| Compound | Symmetry | System | Method | Remark | Result |
|---|---|---|---|---|---|
| SrCaTiSnO6 | Pmmm | - | GGA-PBEsol | - | formation energy per atom -2.72 eV/atom |
| HfOS | P213 | - | GGA-PBE | - | atomic volume 15.4 Å³ per atom |
| Bi2Te2Se | - | sheet, +2.4% biaxial strain in its plane | PBE+D3 | - | energy relative to the unstrained structure 9.044 meV/atom; mean in-plane 2D stress (positive = tensile) 1.782 N/m |
| Pb3ZrTi2O9 | Cmm2 | - | MACE-MPA-0 (machine-learned potential) | - | bulk modulus K 68 GPa |
| D022 NbPd3 | I4/mmm | -2.4% biaxial strain in the (100) plane | GGA-PBEsol | - | calculated energy gap 0.00 eV |
| CrAsS4 | - | sheet | LDA+U | not the ground state | net magnetization 0.50 μB/atom |
| Cs2PbSnBr6 | P4/mmm | on the lattice of Cs2PbSnI6 | HSE06@PBE | - | calculated lowest direct band-gap energy E_dir 2.321 eV |
| SnCdSSe | Pmc21 | on the lattice of SnGeSSe | rVV10 | - | mean nearest-neighbour distance 2.734 angstrom; average of the 3 shortest interatomic distances from the Cd site 2.721 angstrom |